Calculated properties

1. Cd₈S₇Se in #25, Mn substituting for Cd (site 2 of 6), 1 in every 16 substituted: DFT (PBEsol) total magnetic moment per cell 5 μB, max. atomic spin moment ms 4.138 μB
2. KNa2ScI6 in R3, neutral Na vacancy (site 1 of 2), 30-atom cell: DFT (PBEsol) total magnetic moment per cell 0.995 μB, max. atomic spin moment ms 0.144 μB
3. GeS₂O₈ in #12, neutral interstitial Li atom, 33-atom host supercell: r2SCAN meta-GGA total magnetic moment per cell 1 μB, max. atomic spin moment ms 0.397 μB
4. YMnRuC2 in I-4m2, Co substituting for Ru, 1 in 5: SOGGA (remark: doubtful) total magnetic moment per cell 3.484 μB
5. In₂Se₅ in #87, neutral vacancy on the Se sublattice (4-fold site), 28-atom host supercell: r2SCAN meta-GGA (remark: doubtful: the moment doesn't fit the electron count, so bands are partly filled on this k-mesh) total magnetic moment per cell 1.852 μB, max. atomic spin moment ms 0.228 μB
6. TlSbO₃ in #148, Cl substituting for O, 1 in every 18 substituted: TASK total magnetic moment per cell 0.998 μB, max. atomic spin moment ms 0.297 μB
7. BaAl₂S₂Se₂ in #66, As substituting for S, 1 in every 8 substituted: mBEEF total magnetic moment per cell 1 μB, max. atomic spin moment ms 0.350 μB
8. sphalerite-type cadmium(II) telluride, Pd substituting for Cd, 1 in every 16 substituted: DFT-LDA (remark: doubtful) total magnetic moment per cell 0.249 μB, max. atomic spin moment ms 0.062 μB
9. 2H-WTe2 in P63/mmc, Au substituting for W, 1 in 8: HSE06 hybrid DFT (remark: doubtful) total magnetic moment per cell 0.500 μB, max. atomic spin moment ms 0.511 μB
10. Ca2MgO3 in P-3m1, As substituting for O (next to 3 Ca and 3 Mg), 1 in 12: DFT (PBEsol) total magnetic moment per cell 1 μB, max. atomic spin moment ms 0.346 μB
11. Mn₂Ga₃ in #83, Sn substituting for Ga (next to 8 Ga and 4 Mn), 1 in every 18 substituted: HSE06 hybrid DFT (remark: doubtful) total magnetic moment per cell 44.3 μB
12. Cd₅ZnS₃Se₃ in #156, neutral vacancy on the Cd sublattice (site 1 of 5), 36-atom host supercell: DFT (PBEsol) (remark: doubtful) total magnetic moment per cell 0.419 μB, max. atomic spin moment ms 0.050 μB
13. Rb₂CdCl₂Br₂ in #139, neutral vacancy on the Br sublattice, 35-atom host supercell: DFT (PBEsol) (remark: doubtful) total magnetic moment per cell 0.500 μB, max. atomic spin moment ms 0.088 μB
14. orthorhombic BeSiN2 in Pna21, Mn substituting for Si, 1 in 8: PBEsol+SOC total magnetic moment per cell 2.998 μB, max. atomic spin moment ms 2.561 μB, maximum absolute local orbital moment 0.030 μB
15. corundum-type In2O3 in R-3c, Li substituting for In, 3.57% Li: r2SCAN meta-GGA total magnetic moment per cell 2 μB, max. atomic spin moment ms 0.211 μB
16. Cd₃PI₃ in #6, Ag substituting for Cd (site 2 of 3), 1 in every 12 substituted: r2SCAN+rVV10 total magnetic moment per cell 1 μB, max. atomic spin moment ms 0.381 μB